First-principles data

| Crystal | Symmetry | System | Theory | Lowest zone-centre optic mode frequency (negative when imaginary) [cm-1] |
|---|---|---|---|---|
| Al1 Ga1 S1 Se2 | No. 9 | ε_biax = -4.5% in the (001) plane, all other strains zero | PBE0-1/3 | 66.06 |
| Ag1 Cd1 Cu1 Si1 Te4 | No. 82 | - | SevenNet-l3i5 (machine-learned potential) | 34.51 |